Calculated properties

Crystal; Space group; System; Functional; Remark; Result; experiment
BaPbHf2O6; Fm-3m; (100) facet; r2SCAN; -; surface energy 1.10 J m-2; -
RuAl2; Fddd; (001) facet; r2SCAN; -; work function φ 4.55 eV; -
KRhGeSeS3; R-3; (0001) facet; r2SCAN; -; ionization potential 4.86 eV; -
Li5AlH2F6; P4332; -; HSE06; -; theoretical lowest direct bandgap 6.77 eV; -
Ru2TiAl; Pmma; (001) facet, sites: 2; the study of adsorption in the RPA (on RPBE's orbitals and structures); -; RPA energy of atop CO relative to its most stable non-atop site -0.67 eV; -
Pt4AlSn3Te4; P1; -; r2SCAN+rVV10; -; cell volume per atom 22.5 Å³/atom; -
CsNO3-I; Pa-3; -; r2SCAN; -; "ρ_calc 3.53 g/cm^3; cohesive energy 3.85 eV per atom"; CsNO3 (hexagonal, P31): density 3.69 g/cm³
chalcopyrite GaAlN2; -; (102) facet; r2SCAN+rVV10; -; surface energy 2.50 J m-2; -
Pd4Sn; R-3m; (20-25) facet; r2SCAN; -; work function φ 4.80 eV; -
MnTi2O6; Pnnm; neutral O-site vacancy; r2SCAN; -; total magnetic moment difference (cell with one vacancy minus perfect cell) 2 μB; -
Hf2Si3As; Amm2; -; r2SCAN; -; "ρ_calc 8.45 g/cm^3; energy relative to competing phases 178 meV per atom; cohesive energy 5.42 eV per atom; Fermi-level density of states 0.44 per eV per atom"; -
RaSc2Os; Cmcm; -; r2SCAN; -; "ρ_calc 6.11 g/cm^3; cohesive energy 4.68 eV per atom"; -
Hf3TiC2N2; R-3m; (01-18) facet, slab: large; RPBE; -; Ead of N using RPBE -0.18 eV; -
LaCoGe3; I4mm; (100) facet, nonmagnetic calculation; r2SCAN; -; work function φ 3.96 eV; -
Cs3W2Si2N8; Pmm2; -; r2SCAN; -; bulk modulus B0 128 GPa; -
Ni11Ge3Si3; Pmn21; -; r2SCAN; -; "shear modulus 60 GPa; modulus of elasticity 164 GPa"; -
Sc2ZrRu2Ag2; I4/mmm; (001) surface, slab: large; the study of adsorption in BEEF-vdW (on RPBE's structures); -; "BEEF-vdW error estimate for E_ads(H) 0.11 eV; Bayesian error estimate for the CO adsorption energy (BEEF-vdW) 0.06 eV; σ_BEEF-vdW(ΔE_ads(H) − ΔE_ads(CO)) 0.12 eV"; -
Hf2GeTeS4; P3m1; -; HSE06; -; "theoretical lowest direct bandgap 0.90 eV; ρ_calc 5.02 g/cm^3"; -
HAsO3; P-1; scheme: MBD, parts: layers; HSE06+MBD (on r2SCAN+D4's structures); -; exfoliation energy from HSE06 with many-body dispersion 43.6 meV/Å²; -
MgBe2(PO4)2; P-3; -; PBE0; -; magnetic moment 0.00 μB per atom; -
LaTaNi2Si2; P63/mmc; -; r2SCAN; -; magnetic moment 0.00 μB per atom; -
Te15SeO48; R-3; (11-20) facet; r2SCAN; may be polar; surface energy 1.25 J m-2; -
FeIn2CrO6; R3; -; HSE06; -; "theoretical lowest direct bandgap 3.29 eV; ρ_calc 6.49 g/cm^3; energy relative to competing phases 52 meV per atom"; -
MgBeTe2; I-42d; -; r2SCAN+rVV10; -; cell volume per atom 27.4 Å³/atom; -